Calculated properties

compound & symmetry & method & elastic constant C44 [GPa] & Poisson's ratio (Hill average) & longitudinal speed of sound in a polycrystal [km/s] & transverse speed of sound in a polycrystal [km/s] & elastic Debye temperature [K] \\
\hline
HgSnSe2 & R-3m, no. 166 & PET-OMat-S (machine-learned potential) & 4.06 & 0.440 & 2.762 & 0.906 & 103.5 \\